First-principles data

lead metastannate (PbSnO$_3$) (P4mm)
functional: DFT-LDA
remark: doubtful
m$_h$* (harmonic average over directions): 1.624 m0

WMoTe4, sheet, +1% biaxial strain in its plane
functional: HSE06@PBE
computed band-gap energy: 1.6 eV

Dion–Jacobson layered perovskite CsLaNb$_2$O$_7$, -1% uniaxial strain along [100]
functional: r2SCAN meta-GGA
computed direct gap E$_g$,dir: 2.288 eV

VW$_3$Ge$_4$Si$_4$ (Imm2), at 5 GPa
functional: DFT (PBE)
mean density of states in a window of roughly ±0.4 eV centred on E$_F$: 0.279 states/eV per atom

CoFe (R$\bar{3}$m), on the lattice of PtFe
functional: revPBE
mean density of states in a window of roughly ±0.2 eV centred on E$_F$: 1.156 states/eV per atom
average electron speed at the Fermi level: 2.677 10⁵ m/s
degree of spin polarisation around E$_F$: -72.12 %
maximum site-projected spin moment: 2.856 μ_B
expt.: unstrained Fe0.5Co0.5 (alloy): ordered moment = 2.9 μB (for Fe, neutron diffraction)

Li2MnO2F (Cc), +1% biaxial strain in the (001) plane
functional: DFT (PBEsol)
cell parameter a: 5.113 Å
b: 8.828 Å
c-axis lattice parameter: 5.043 Å
ρ: 3.742 g/cm³
mean distance to the closest neighbouring atom: 1.944 Å
shortest O–neighbor distance in the first coordination shell: 1.895 Å

VW (Cmmm)
functional: DFT (PBEsol)
mean density of states in a window of roughly ±0.4 eV centred on E$_F$: 0.843 states/eV per atom

Sc$_3$In$_2$N$_5$ (I4/mmm)
functional: r²SCAN+D3(BJ)
C$_{13}$: 131.2 GPa
C$_{33}$: 351.0 GPa
C$_{44}$: 152.8 GPa
Poisson's ratio (Voigt–Reuss–Hill average): 0.225
longitudinal sound speed in the polycrystalline material: 7.996 km/s
polycrystalline transverse sound velocity: 4.761 km/s